Simulation summary

Formula  Functional  Result
Σ = 13 (320) molybdenum grain boundary with one S atom in place of the loosely packed Mo atom and another in place of the tightly packed one  r2SCAN (our DFT code, relaxing)  segregation energy per point defect -2.18 eV; excess volume per unit area 1.05 angstrom; specific resistance 1.208 fΩ m²
a Σ5(210) grain boundary in Ir with P in hole 1 and B in hole 2, in a 2-fold cell  r2SCAN (VASP, on a learned potential's structure, coarse mesh)  segregation energy per point defect -1.75 eV
Σ5(310) Cu grain boundary with S at both interstitial site 1 and the tight substitutional site  r²SCAN  segregation energy per point defect -1.23 eV; excess volume per unit area 1.86 angstrom
a (10-11) grain boundary in Ru with O in hole 2 and O for its roomy atom  PET-MAD (a learned potential)  segregation energy per point defect -1.65 eV; γ_GB -3.62 J/m2; excess volume per unit area 1.54 angstrom
(10-15) grain boundary in Ru with C in hole 1 and O in hole 2 and C for its tight atom  PET-MAD (a learned potential)  segregation energy per point defect -1.24 eV; γ_GB -0.103 J/m2; excess volume per unit area 0.675 angstrom
Ir Σ11(113) grain boundary with H at interstitial site 2 and Si substituted at the loose site  PET-MAD (a learned potential)  segregation energy per point defect -0.408 eV; γ_GB -0.608 J/m2; excess volume per unit area 1.49 angstrom
F-segregated Σ5(210) boundary in Rh (interstitial position 1)  PET-MAD (a learned potential, grain ang: 16, relaxed ang: 12)  segregation energy per point defect -1.39 eV; excess volume per unit area 0.767 angstrom
Σ13(510) grain boundary in Cu (second structure) with substitutional C at the tight site  r²SCAN  segregation energy per point defect -0.958 eV; γ_GB 0.593 J/m2; excess volume per unit area 0.417 angstrom; specific resistance 0.4048 fΩ m²
Mo Σ27(552) GB with C segregated to interstitial position 1  PET-MAD (a learned potential)  segregation energy per point defect -1.46 eV; γ_GB 1.33 J/m2; excess volume per unit area 0.270 angstrom
a Σ9(114) grain boundary in Mo with O for its roomy atom  r²SCAN  segregation energy per point defect -2.56 eV; γ_GB 0.168 J/m2; excess volume per unit area 0.530 angstrom
a Σ5(310) grain boundary in Co, second form, with its roomy atom taken out and its tight atom taken out, in a 2-fold cell  PET-MAD (a learned potential)  segregation energy per point defect -1.39 eV; γ_GB 2.18 J/m2; excess volume per unit area 0.439 angstrom
a (10-15) grain boundary in Ru with S for its roomy atom  r²SCAN  segregation energy per point defect -1.32 eV; γ_GB 1.25 J/m2; excess volume per unit area 0.691 angstrom; specific resistance 0.7374 fΩ m²
Σ11(113) Rh grain boundary with C segregated to interstitial site 1  r²SCAN  segregation energy per point defect -0.0937 eV; γ_GB 0.376 J/m2; excess volume per unit area 0.526 angstrom; specific resistance 0.4242 fΩ m²
Σ3(112) grain boundary in Mo with S in hole 1 and O in hole 2 and O in hole 3, in a 4-fold cell  PET-MAD (a learned potential)  segregation energy per point defect -0.764 eV; excess volume per unit area 0.602 angstrom
Σ3(112) grain boundary in Ir with O at interstitial site 1 and H at interstitial site 3  PET-MAD (a learned potential)  segregation energy per point defect -0.893 eV; excess volume per unit area 0.822 angstrom
Σ9(221) Ir with Si_i at GB site 1  r2SCAN (our DFT code, relaxing)  segregation energy per point defect -0.896 eV; excess volume per unit area 0.700 angstrom; specific resistance 0.7019 fΩ m²
(20-23) GB in Ru with interstitial C at site 3, S substituting for Ru at the expanded site and the Ru atom at the compressed site removed  r²SCAN  segregation energy per point defect -1.59 eV; γ_GB 0.718 J/m2; excess volume per unit area 0.873 angstrom
Σ3(111) GB in W with H segregated to the small-volume substitutional site  PET-MAD (a learned potential)  segregation energy per point defect -0.951 eV; excess volume per unit area 0.391 angstrom
(111) twist boundary (Σ7 CSL) of Ir with Cl solute occupying the large-volume host site  r2SCAN (our DFT code, relaxing)  segregation energy per point defect -1.57 eV; excess volume per unit area 0.521 angstrom
a Σ13(510) grain boundary in W with S in hole 1, in a 2-fold cell  PET-MAD (a learned potential, grain ang: 18, relaxed ang: 14)  segregation energy per point defect -3.85 eV; excess volume per unit area 0.384 angstrom
Σ3(111) grain boundary in Cu, second form, with its roomy atom taken out and O for its tight atom, in a 3-fold cell  PET-MAD (a learned potential)  segregation energy per point defect -0.158 eV; γ_GB 0.933 J/m2; excess volume per unit area 1.46 angstrom
Σ3(111) grain boundary of iridium with solute S in interstice 1  PET-MAD (a learned potential)  segregation energy per point defect -0.599 eV; γ_GB -1.43 J/m2; excess volume per unit area 1.65 angstrom
Σ19(331) grain boundary in Co with substitutional P at the loose site  PET-OMATPES (a learned potential)  segregation energy per point defect -0.476 eV; γ_GB 0.814 J/m2; excess volume per unit area 0.955 angstrom
B-segregated Σ3(111) W GB (3-fold cell, interstitial site 1)  r2SCAN (our DFT code, relaxing)  segregation energy per point defect -3.18 eV; γ_GB 1.64 J/m2; excess volume per unit area 0.409 angstrom